compound, symmetry, system, method, remark, result
As₂Se₃ (amorphous), -, "reaction Se-Se + HF → Se-F + H-Se of one molecule with one Se-Se bond, typical homopolar bond of 2.33 Å, target Se with 1 Se and 1 As neighbours, departing Se with 1 Se and 1 As neighbours, making 103° with the bond", r2SCAN+rVV10, a learned potential made the glass; the highest of 2 saddles, zero-point correction to the transition-state energy (relative to the free gas and the empty glass) -0.03 eV
zinc-blende GaAs, F-43m, "interstitial Ni, in its lowest form at each charge", HSE06, -, "lowest principal value of the elastic dipole (positive if it expands the crystal) (charge +1, Fermi level at the valence band top) 1.9 eV; middle principal value of the elastic dipole (positive if it expands the crystal) (charge +1, Fermi level at the valence band top) 4.1 eV; highest principal value of the elastic dipole (positive if it expands the crystal) (charge +1, Fermi level at the valence band top) 4.1 eV"
gaseous PH2(tBu), -, name: (tert-butyl)phosphine, binary-encounter-Bethe (BEB) theory on G0W0 levels//ωB97X-D3(BJ), not checked against measurements, "electron-impact ionization rate coefficient (Maxwellian electrons, kT = 2 eV) 4e-16 m³/s; electron-impact ionization rate coefficient (Maxwellian electrons, kT = 3 eV) 3.3e-15 m³/s; electron-impact ionization rate coefficient (Maxwellian electrons, kT = 5 eV) 2.2e-14 m³/s; electron-impact ionization rate coefficient (Maxwellian electrons, kT = 10 eV) 1.2e-13 m³/s"
gaseous CrO2(OH)(OtBu), -, name: (tert-butoxo)(hydroxo)dioxochromium, ωB97M-V//ωB97X-D3(BJ), not checked against measurements; the double hybrid and the other functionals disagree; the ion is at best metastable, adiabatic ionization energy 9.72 eV
OH(ads) on CH₂CHCH₂-precovered Mo(321) with a CH₂CHCH₂ areal density of 2.7 × 10^14 cm⁻², -, periodic surface cell of 1.11 square nanometres, optB88-vdW//rev-vdW-DF2, the same calculation in rev-vdW-DF2 missed its lab check on clean surfaces, formation energy (against H2O(g) and H2(g)) -1.58 eV; change in adsorption energy from the clean surface (positive if weaker) 0.28 eV
"the (01-12) surface of α (corundum, R-3c) Ga2O3", -, "with water at a chemical potential of -1.5 eV from a free molecule's energy at 0 K, lowest termination found", r2SCAN+rVV10, not checked against measurements, water coverage 3.8 H2O per nm²
Al₂O₃ layer on the 4H-SiC(0001) surface, -, O atom (bonded to 3 Al at 1.76 to 1.94 Å; 5.4 Å from the defect's centre; 2.9 Å into the amorphous Al2O3 from the interface at the Si face (0001) of 4H-SiC) at interstitial H (charge +1; 4.0 Å into the amorphous Al2O3 from the interface at the Si face (0001) of 4H-SiC) in a stack, HSE06 ΔSCF, atoms' shifts narrowly missed their lab check; one small model of the interface, core-level O 1s binding-energy shift (relative to the same atom without the defect) 0.33 eV
"amorphous mixed oxide of indium, gallium and zinc in the atomic proportions 3:1:1", -, "In atom (bonded to 6 O; 3.44 Å from the defect) at interstitial H (charge -1; as H on metal; nearest metals In at 1.9 Å, In at 2.0 Å, Zn at 2.7 Å, Ga at 2.9 Å and In at 3.4 Å)", LAK on r2SCAN geometries, "such values missed their lab check, which had only other elements; a learned potential made the glass; usually not the lowest form at this charge", quadrupole coupling C_Q of ¹¹⁵In -214 MHz
α-Al₂O₃, "R3̄c, #167", "La–Ca defect pair (La_Al–Ca_Al), defect charge of -1", r2SCAN, -, "Bader charge of O (one atom 2.8 Å from the defect's centre) -1.62 e; Bader charge of O (mean over 2 atoms 3.0 Å from the defect's centre) -1.62 e; Bader charge of O (one atom 3.4 Å from the defect's centre, the lower in value of 2 sorts there) -1.67 e; Bader charge of O (one atom 3.4 Å from the defect's centre, the higher in value of 2 sorts there) -1.58 e; Bader charge of O (mean over 2 atoms 3.6 Å from the defect's centre) -1.62 e; Bader charge of O (one atom 4.1 Å from the defect's centre) -1.63 e"
"TiN(111), with a full layer of NH in the places of the next N", -, "reaction N-Ti(C5H5)(NMe2)2* + NH3 → N-Ti(C5H5)(NH2)(NMe2)* + HNMe2 (co-reactant's ligand exchange; following N-H* + TiCp(NMe2)3 → N-Ti(C5H5)(NMe2)2* + HNMe2; the grafted Ti is bonded to one N of the surface), 0.93 nm² cell", RPBE//r2SCAN+rVV10, r2SCAN+rVV10 missed its lab check on barriers; a higher saddle may lie on the way, activation barrier (from the adsorbed state) 1.43 eV; transition-state energy (relative to the separated reactants) 1.12 eV; reverse barrier (from the adsorbed products) 1.50 eV
polar orthorhombic HfO₂, "Pca2₁, #29", "Ta–C defect pair (Ta_Hf–C_O), charge 0, spin 1/2, on the O site with 3 Hf at a mean 2.10 Å, about C1 symmetry, nucleus: O with 3 Hf at 2.03 to 2.13 Å, 2.91 Å from the atom with the most spin", HSE06, this charge is never the stable one; the electron may be partly the host's own, principal ¹⁷O hyperfine value (smallest in size) -6.03 MHz; principal ¹⁷O hyperfine value (middle in size) -6.04 MHz; principal ¹⁷O hyperfine value (largest in size) -14.3 MHz; core-polarization part of the isotropic ¹⁷O hyperfine coupling 2.03 MHz
"amorphous mixed oxide of indium, gallium and zinc in the atomic proportions 1:3:2", -, "Ga atom (bonded to 4 O; 3.55 Å from the defect) (the lower in coupling of 2 such) at interstitial H (charge +1; as a hydroxyl; nearest metals Zn at 2.4 Å, In at 2.5 Å, Zn at 2.6 Å, Ga at 2.8 Å and Zn at 3.5 Å)", HSE06 on r2SCAN geometries, "such values missed their lab check; a learned potential made the glass; the sign means little, as η is near 1", quadrupole coupling C_Q of ⁷¹Ga 5.8 MHz
acetylacetone (enol) adsorbed on α-cristobalite SiO2(101) with 4.9 OCH3 per nm², -, "not dissociated, surface concentration 0.61E14 cm-2", r2SCAN+rVV10, "not checked against measurements; distant slab atoms move, so it may depend on the cell's size", adsorption energy (negative if bound) -0.48 eV
polar orthorhombic (Pca21) HfO2 with La on 6.25% of the cation sites and compensating vacancies on 1.56% of the O sites, -, "(111) film at +3% biaxial strain, one quasi-random Hf30La2O63 cell", r2SCAN+rVV10, -, density 9.866 g/cm³; effective polar phonon frequency 245 cm-1
a shorted capacitor of polar (Pca21) Hf0.5Zr0.5O2 (001) between N-ended TiN(111) electrodes, -, "8 cation planes thick, ordered alloy, rock-salt TiN strained to fit the film, abrupt single-domain model, polarization counted from cubic fluorite, with 1 O removed for each outermost cation at its top interface, at the top electrode", RPBE on r2SCAN+rVV10 geometries, the same calculation in r2SCAN+rVV10 missed its lab check; an electrode reconstructed; includes any change in the interface's bonding, change in the electron barrier on polarization switching (pointing away from the electrode minus toward it) 1.54 eV
adsorbate-free W (110) facet, -, "C atom (in CO; bonded to O, and to 4 W of the surface) of the adsorbed product of the step CCTBA → CO* + C11H10Co2O5* (CCTBA dissociates at its Co-C bond), θ = 0.88 nm⁻²", r2SCAN+rVV10, the product may have lower forms, bond length C-O 1.25 Å; shortest bond length C-W (to the surface) 1.99 Å; longest bond length C-W (to the surface) 2.69 Å; height above the adsorbate-free surface's top heavy atom 1.5 Å
the gas-phase ligand exchange B(CH3)3 + SiCl(CH3)3 → BCl(CH3)2 + Si(CH3)4, -, -, transition-state theory with Eckart tunneling on r2SCAN-D4//ωB97X-D3(BJ), not checked against measurements, "log10 of the rate constant in cm³ molecule⁻¹ s⁻¹ (100 °C, high-pressure limit) -41.4; log10 of the rate constant in cm³ molecule⁻¹ s⁻¹ (200 °C, high-pressure limit) -36.0; log10 of the rate constant in cm³ molecule⁻¹ s⁻¹ (300 °C, high-pressure limit) -32.4; log10 of the rate constant in cm³ molecule⁻¹ s⁻¹ (400 °C, high-pressure limit) -29.8"
amorphous In-Ga-Zn oxide (In:Ga:Zn = 1:2:1), -, "O atom (bonded to 1 In and 2 Zn; 3.13 Å from the defect) at interstitial H (charge -1; as H on metal; nearest metals Ga at 1.6 Å, Ga at 2.7 Å, Ga at 2.9 Å, Zn at 3.2 Å and Zn at 3.4 Å)", LAK on r2SCAN geometries, such values missed their lab check; a learned potential made the glass; usually not the lowest form at this charge, quadrupole coupling C_Q of ¹⁷O 5.02 MHz
amorphous InZnO_x (In/Zn = 2/1), -, "Zn atom (neighbours O at 2.11, 2.12, 2.15 and 2.25 Å; H at 1.64 Å; nearest metal Zn at 3.14 Å; 1.64 Å from the defect) at interstitial H (charge -1; as H on metal; nearest metals Zn at 1.6 Å, Zn at 2.4 Å, In at 2.7 Å, In at 3.3 Å and In at 3.4 Å)", HSE06 on r2SCAN geometries, such values missed their lab check; a learned potential made the glass; usually not the lowest form at this charge, quadrupole coupling C_Q of ⁶⁷Zn -20.9 MHz; field-gradient asymmetry η 0.67
"amorphous mixed oxide of indium, gallium and zinc in the atomic proportions 1:1:4", -, "O atom (neighbours Ga at 1.85 Å (which has 4 O), Zn at 1.91 Å (4 O), In at 2.11 Å (5 O)), defect-free, melt-quenched sample 5, broadened by 1 eV, energy scale aligned to the experimental peak of ZnO", r2SCAN with a full core hole, such values missed their lab check; a learned potential made the glass, onset of the O K-edge absorption (where the cross-section reaches 0.25 Mb) 531.92 eV; centroid of the O K-edge absorption (over 528 to 548 eV) 538.76 eV; peak energy of the O K-edge absorption (1st of 4 peaks) 534.0 eV; peak energy of the O K-edge absorption (2nd of 4 peaks) 537.2 eV; peak energy of the O K-edge absorption (3rd of 4 peaks) 539.6 eV; peak energy of the O K-edge absorption (4th of 4 peaks) 544.9 eV
adsorbate-free Al (111) facet, -, "B atom (in BH2; bonded to 2 H, and to 3 Al of the surface) of the adsorbed product of the step BH3 → BH2* + H*, θ = 0.91 nm⁻²", r2SCAN ΔSCF on r2SCAN+rVV10 geometries, "its lab check passed, but had no case like this; the product may have lower forms", "core-level B 1s binding energy (from the Fermi level, calibrated to one measured line) 187.35 eV"
pristine GaP(110), -, "reaction Te(C2H5)2(g) → TeC2H5* + C2H5* (dissociative adsorption; TeC2H5 goes to the Ga atom and C2H5 to the P atom) at two bonded surface atoms (bare Ga and bare P), computational cell spanning 1.25 nm^2", r2SCAN+rVV10, -, length of the new Te-Ga bond in the product 2.58 Å; length of the new C-P bond in the product 1.86 Å
TiSi2, Fddd, "randomly placed S atoms on Si sites, 11.9 per 100 lattice sites, or 18% of the Si sites", r2SCAN on PBEsol geometries, -, density of states at the Fermi level 0.37 states/(eV atom)
wurtzite GaN, P63mc, "In on Ga's site next to interstitial Ga, in its lowest form at each charge", HSE06, not checked against measurements, "relaxation volume (charge +1, Fermi level at the valence band top) 26.7 Å³; relaxation volume (charge +1, Fermi level at the conduction band bottom) 32.8 Å³; slope of the formation energy with tensile biaxial strain in the (001) plane (charge +1, Fermi level at the valence band top) -311 meV/%; slope of the formation energy with tensile strain under uniaxial stress along [100] (charge +1, Fermi level at the valence band top, minimum over orientations) -156 meV/%; slope of the formation energy with tensile strain under uniaxial stress along [100] (charge +1, Fermi level at the valence band top, maximum over orientations) -73 meV/%"
4H-SiC, -, "vacancy–P defect pair (V_C–P_C), polytype 4H, defect charge -1, local symmetry C1", PBEsol at r2SCAN's lattice, the structure may be metastable in r2SCAN, mean distance from P to 3 Si neighbours (for the defect's P) 2.164 Å
Sc-site Mg at the Σ11 (113) symmetric grain boundary ([11̄0] tilt axis) of L12-type Al₃Sc, -, "substitutional at the most compressed Sc site, one solute per 1.11 nm²", r2SCAN, not checked against measurements, segregation energy from a substitutional site in bulk Al3Sc (negative if bound) 0.05 eV
the reaction HCOOH* → COOH* + H* on Ru(10-15) precovered with 8.9 O per nm², -, 1.35 nm² cell, harmonic transition-state theory on rev-vdW-DF2, "this method missed its lab check on clean surfaces' barriers; the layer rearranges into a higher form than its reference, and a lower one may exist; the search may have missed a lower arrangement of the layer; any barrier to entering the layer is left out", "log10 of the reaction probability per collision from the gas (300 °C, if the layer doesn't block it) -4.1"
"amorphous mixed oxide of indium, gallium and zinc in the atomic proportions 2:1:2", -, "O atom (bonded to 3 In and 1 Ga; 2.88 Å from the defect) at interstitial H (charge -1; as a hydroxyl; nearest metals In at 2.6 Å, Zn at 2.6 Å, Zn at 2.6 Å, In at 2.7 Å and In at 2.8 Å)", HSE06 on r2SCAN geometries, "such values missed their lab check; a learned potential made the glass; it may ionize in a larger cell; metals trap two of the electrons, and in HSE06 such forms are almost never as stable as charge +1", quadrupole coupling C_Q of ¹⁷O 1.53 MHz
the gas-phase dissociative electron attachment e⁻ + Ti(GeH3)(NMe2)3 → Ti(GeH3)(NMe2)2⁻ + NMe2, -, -, PBE0-D3(BJ)//ωB97X-D3(BJ), not checked against measurements, thermochemical threshold energy at 0 K 2.56 eV
hexagonal La2O3, P-3m1, "Hf on La's site next to Hf on La's site, charge -1, spin 1/2, about C1 symmetry, nucleus: Hf with 5 O at 2.05 to 2.16 Å, part of the defect, 7.63 Å from the atom with the most spin", r2SCAN on HSE06 geometries, this charge is never the stable one; the cell is far too small for this state; the isotropic part lacks core polarization, isotropic ¹⁷⁷Hf hyperfine coupling a 5.26 MHz; axial ¹⁷⁷Hf hyperfine coupling b (A∥ = a + 2b) 0.08 MHz
zinc blende ZnO co-doped with 8.33% Li and 8.33% B on the cation sites, -, "fully relaxed, single Zn₄₀Li₄B₄O₄₈ SQS", PBEsol, not checked against measurements, energy relative to the wurtzite phase -18.1 meV per formula unit
splitting of the silicon–oxygen bond in Si(OH)₂F-OH by the joint action of H₃PO₄ and the H₃O⁺ cation in water, -, "reactants plus 3 explicit H2O, preformed etchant complex conc. 1 M, associative mechanism", r2SCAN-D4/SMD//B3LYP-D4, this method missed its lab check, "Gibbs energy of the reactant complex relative to the separated reactants (25 °C) 17.2 kJ/mol; Gibbs energy of the first transition state relative to the separated reactants (Si-O forms, 25 °C) 46.7 kJ/mol; Gibbs energy of the first intermediate relative to the separated reactants (adduct, 25 °C) 29.5 kJ/mol; Gibbs energy of the second transition state relative to the separated reactants (H transfer, 25 °C) 37.2 kJ/mol; Gibbs energy of the second intermediate relative to the separated reactants (adduct, 25 °C) 29.5 kJ/mol; Gibbs energy of the third intermediate relative to the separated reactants (adduct, 25 °C) 25.5 kJ/mol"